{"formula": "trigonal ordered SnTe0.25S1.75", "sg": "P3m1", "case": "2D form, 2 layers thick", "xc": "HSE06+D3", "average distance from each atom to its closest neighbor [Å]": 2.590, "thickness between the outermost atoms [Å]": 9.649, "mean interlayer distance [Å]": 6.339}